DFT results

| Crystal | Symmetry | Theory | Result |
|---|---|---|---|
| La3Sb2Te4 | Pmmn | r2SCAN | density 6.78 g/cm³; energy above competing phases 0 meV/atom; cohesive energy 4.43 eV/atom; states at Fermi level 0.16 per eV per atom |
| francium tantalum oxide (Fr2Ta4O11) | P-3m1, #164 | r2SCAN | density 8.78 g/cm³ |